DFT results

NaPSeTe (R3m) by PBEsol (remark: doubtful) → harmonic mean of the directional hole effective masses 0.718 m₀
Ca₆PAsCl₆ (P4/mmm) by PET-OMAD-S (machine-learned potential) → C44 21.24 GPa, polycrystalline Poisson's ratio ν (Hill average) 0.230, polycrystalline P-wave velocity 5.630 km/s, shear sound speed (polycrystalline) 3.333 km/s, θ_D from the mean sound velocity 372.0 K
Al₃B₃N₅Sb (Amm2) by r2SCAN → formation energy from the elements -0.4 eV per atom
NbSSe (P3̄m1) by rev-vdW-DF2 → density of states N(E) averaged over approximately E_F ± 0.2 eV 0.913 states/eV per atom
LiAgMn₂O₄ (P2/m), spins alternating (001) planes by PBE → cell volume per atom 11 Å^3/atom
LaIn₃ (Pm3̄m) by PBEsol → polycrystalline Poisson's ratio ν (Hill average) 0.264, polycrystalline P-wave velocity 3.646 km/s, shear sound speed (polycrystalline) 2.066 km/s, θ_D from the mean sound velocity 230.7 K [lab value: Debye temperature 170 K (AuCu3 type, calorimetric, specific heat)]
InGa₅N₆ (Cm), -0.5% biaxial strain in the (001) plane by GFN1-xTB (tight binding) → strain-induced change in total energy 0.343 meV/atom, mean in-plane stress σ_∥ (positive = tensile) -0.814 GPa
WC-type NbN (P6̄m2) by r2SCAN → C33 808.6 GPa, C44 226.7 GPa
ErFe₂Au₂Al₈ (Cmcm) by PBE (remark: 4f levels left out) → calculated band gap on the k-point mesh, which may exceed the true gap (0 if below 0.1 eV) 0.00 eV
β-Li₃PO₄ (Pmn2₁), +1.6% uniaxial strain along [001] by PBEsol → effective mass of electrons 0.61 m₀
ordered Hg₀.₅Zn₀.₅SnO₃ (R3), +2.4% biaxial strain in the (0001) plane, other dimensions held by HSE06@PBE → calculated lowest direct bandgap 1.819 eV
ordered Al₀.₂₅Ga₀.₇₅N (P4̄3m), on the lattice of Sc3AlN4 by LDA → effective mass of electrons 0.12 m₀